Calculated properties

- YCuSTe(010) surface (P2_1/c), 11.0 Å film: r2SCAN+rVV10 ionization potential 5.33 eV
- MnCo5Ga4 (P4/mmm), (110) surface, 4.0 Å film: GGA-PBEsol net magnetic moment μ 0.77 μB per atom
- B2 cobalt monoaluminide (Pm-3m), Al-site As (AsAl), 1 in 16: GGA-PBEsol (remark: doubtful) total spin moment m_s of the cell 1.829 Bohr magnetons
- Mn2Fe5Al (I4/mmm): GGA-PBEsol second-order elastic constant C13 197.9 GPa, second-order elastic constant C33 236.9 GPa, second-order elastic constant C44 178.1 GPa, largest atomic spin magnetic moment 2.449 Bohr magnetons, VRH Poisson's ratio 0.324, aggregate compressional wave velocity V_P 6.380 km/s
- Zr10IrSb5 (C2): GGA-PBEsol near-Fermi-level density of states (DOS, window half-width ≈ 0.4 eV) 0.795 states/eV per atom
- cubic perovskite cesium strontium trifluoride, Sr-site K (KSr), 1 in 8: r²SCAN substitution energy 7.36 eV
- SrCoAsO6 (P312), neutral F interstitial defect (F_i), 27-atom cell: PBEsol+U total spin moment m_s of the cell 7 Bohr magnetons, largest atomic spin magnetic moment 3.383 Bohr magnetons
- MgCu2SiSe4 (I-42m), (100) surface, 5.7 Å film: PET-OMat-S (machine-learned potential) (remark: doubtful: the cells may differ in a second way, such as a distortion that only some of them made, so their differences needn't come from the stated change) E_surf 0.31 J/m2
- hexagonal ZrO (P-62m), Mg substituting for Zr (6-fold site), 1 in 18: r2SCAN+SOC near-Fermi-level density of states (DOS, window half-width ≈ 0.4 eV) 0.184 states/eV per atom
- Fe2Co2PtNi (P3m1), neutral antisite Ni on the Co sublattice (NiCo) (11-fold site), 36-atom cell, from the pure elements: r²SCAN E_form -0.20 eV
- CsScS2 (P63/mmc), (11-20) surface, 5.7 Å film: HSE CBM depth below vacuum 1.74 eV
- YNiZn3 (P2_1/m): LDA (remark: doubtful: it includes the strain energy of another functional's geometry) E_form -0.33 eV atom⁻¹
- TaW3MoN5 (P3m1), neutral antisite Mo on the W sublattice (MoW) (site 1 of 3), 40-atom cell: GGA-PBEsol near-Fermi-level density of states (DOS, window half-width ≈ 0.4 eV) 0.454 states/eV per atom
- NbO (niobium(II) oxide) (Pm-3m): WC near-Fermi-level density of states (DOS, window half-width ≈ 0.4 eV) 0.397 states/eV per atom
- CaNb2Ir2 (I4/mmm), Nb-site Sc (ScNb), 1 in 10: vdW-DF2 substitution energy -1.09 eV
- AlGaIn6N6As2 (Cm): MS1 (remark: doubtful: it includes the strain energy of another functional's geometry) mixing energy relative to AlIn3N3As and GaIn3N3As in the Pm structure -0.308 meV per atom